Simulation summary

When CsRbAg2N2O6F2 (space group No. 187) is calculated with HSE06, the calculated band gap E_g is 3.4 eV.

We ran r2SCAN+rVV10 on NaSc2O6P (space group No. 2) (ISPIN = 1) and found that its calculated band gap E_g is 4.9 eV.

When MoAgRbS4 (space group No. 82) is calculated with r2SCAN+rVV10, the calculated band gap E_g is 1.5 eV.

When Al2MoO6 (space group P-31m) is calculated with HSE06, the calculated band gap E_g is 2.9 eV.

When nickel dioxide (NiO2) (space group No. 58) is calculated with r2SCAN+U, the calculated band gap E_g is 3.0 eV.

When B1 calcia is calculated with r²SCAN, the calculated band gap E_g is 4.2 eV. As measured, it has a band gap of 6.9 eV (direct, optical).

When Ba4Sb2O9 (space group No. 15) is calculated with r²SCAN, the calculated band gap E_g is 2.0 eV.

When V2GaInO6 (space group No. 12) is calculated with HSE06, the calculated band gap E_g is 2.4 eV.

When SnHfF8 (space group No. 65) is calculated with r²SCAN, the calculated band gap E_g is 5.2 eV.

We ran HSE06 on AgCsI2 (space group No. 15) and found that its calculated band gap E_g is 3.6 eV.

When CTeO5 (space group No. 129) is calculated with r2SCAN+rVV10, the calculated band gap E_g is 0.0 eV.

When La2Cu2O5 (space group Pbam) is calculated with r2SCAN+U, the calculated band gap E_g is 1.6 eV.

When NiZnLa2S6 (space group No. 19) is calculated with r2SCAN+rVV10, the calculated band gap E_g is 1.2 eV.

We ran DD-r2SCANH with spin-orbit coupling on vaterite lutetium borate (space group No. 15) and found that its calculated band gap E_g is 8.8 eV.

When HfPd2O5 (space group No. 44) is calculated with r²SCAN, the calculated band gap E_g is 0.3 eV.

When GeMoO5 (space group P-1) is calculated with r2SCAN+rVV10, the calculated band gap E_g is 0.8 eV.